{"compound": "LaCuO3", "space_group": "Pm-3m", "method": "r2SCAN+rVV10", "formation enthalpy [eV atom⁻¹]": -2.32}
{"compound": "ScSeCl", "space_group": "Pmmn", "system": "temperature: 600, doping: 21", "method": "r2SCAN's bands with HSE06's correction to the gap (with spin-orbit coupling)", "theoretical band gap (+) or band overlap (−) with spin–orbit coupling [eV]": 2.17}